When [Cu(C6H4N3)2]- (solvent: water) (linear, singlet, ligand bound by 2 ring N; ligand, in any protonation state: benzotriazole) is calculated with B3LYP-D4/C-PCM with no outer waters, the bond length from Cu to the ligand's ring N is 1.879 Å.